Ba2PdPtGe6 (Amm2) by PBEsol -> lowest optical phonon at the zone centre (negative if imaginary) 80.95 cm⁻¹
GaPSSe3 (P1) by PBEsol -> formation energy -0.31 eV/atom
LiSrRhF6 (P312) by HSE06 -> volume 14.0 Å³/atom
InAl4P4Sb (R3m) by r2SCANh -> theoretical band gap 1.03 eV
BaRhAl4Si2 (P4/mmm) by PBEsol -> elastic constant C33 160.0 GPa, elastic constant C44 60.78 GPa, Poisson's ratio (Hill average) 0.247, longitudinal speed of sound in a polycrystal 6.114 km/s, transverse speed of sound in a polycrystal 3.543 km/s, elastic Debye temperature 441.1 K
NaMgHgSb (F-43m) by PBEsol -> Poisson's ratio (Hill average) 0.242, longitudinal speed of sound in a polycrystal 3.362 km/s, transverse speed of sound in a polycrystal 1.960 km/s, elastic Debye temperature 226.4 K
CaZnSn (P63mc) by r2SCAN -> lowest optical phonon at the zone centre (negative if imaginary) 90.08 cm⁻¹
Nb4V2CuAu3 (Amm2) by PET-OMAD-S (machine-learned potential) -> shear modulus (Hill average) 48.25 GPa, Young's modulus (Hill average) 133.0 GPa, highest zone-centre vibration of the computed cell 281.0 cm⁻¹, energy of mixing from Nb2VAu2 and Nb2VCu2 in the I4/mmm structure -1.085 meV/atom, Poisson's ratio (Hill average) 0.379, longitudinal speed of sound in a polycrystal 4.578 km/s
FrNa2AsSe4 (I-42m) by PBEsol -> formation energy -0.68 eV/atom
Ga2BN2P (Imm2) by PBEsol -> formation energy -0.49 eV/atom
Ca2In2Se5 (P-3m1) by GW (G₀W₀@r2SCAN) -> theoretical smallest direct gap 1.439 eV
Zr2Ir3Al2 (R-3m), using the Zr2Ir3In2 cell parameters by mBEEF -> theoretical band gap 0.00 eV
vanadium monoboride (VB) (Pnma) by RPA@r2SCAN -> energy relative to the Cmcm structure 5.00 meV/atom
KSrRhH6 (F-43m), +2% biaxial strain in the (110) plane by r2SCAN+D3(BJ)-ATM -> lowest optical phonon at the zone centre (negative if imaginary) 114.6 cm⁻¹, mean electronic relative permittivity 3.381, long-wavelength refractive index (mean over directions) 1.839
BaAu2Sn2 (I4/mmm), shear strain of +4.5% between the [110] and [001] directions by HSE06 -> lowest optical phonon at the zone centre (negative if imaginary) 45.58 cm⁻¹
In2AlNSb2 (P3m1) by PBEsol (remark: without LO-TO splitting) -> highest zone-center phonon frequency 667 cm-1
BeZnGe2N4 (I-4) by BEEF-vdW (remark: without LO-TO splitting) -> highest zone-center phonon frequency 720 cm-1
SrNiSn3 (I4mm) by HSE06 -> density of states within about 0.2 eV of the Fermi level 0.285 states/eV per atom
ordered ZnSe0.8Te0.2 (C2/m) by PBEsol -> formation energy -0.36 eV/atom
LaAl2Sb (P4/mmm), using the LaSn2Sb cell parameters by MS-B86bl -> density of states within about 0.2 eV of the Fermi level 0.590 states/eV per atom, mean Fermi velocity 6.837 10⁵ m/s
gallium niobate (GaNbO4) (I-4) by HSE06 -> theoretical smallest direct gap 6.573 eV
VRh (Pm-3m) by HSE06 -> formation energy -0.51 eV/atom
GaAl2P2As (I-4m2), +4.5% uniaxial strain along [110] by r2SCAN -> lowest optical phonon at the zone centre (negative if imaginary) 101.8 cm⁻¹, mean lattice thermal conductivity at 300 K 44.46 W/(m K), lattice thermal conductivity across the c axis at 300 K 51.82 W/(m K), mean lattice thermal conductivity at 300 K with a single isotope of each element 45.65 W/(m K)
ordered CdS0.25Te0.75 (I-42m) by AM05 -> volume 32.0 Å³/atom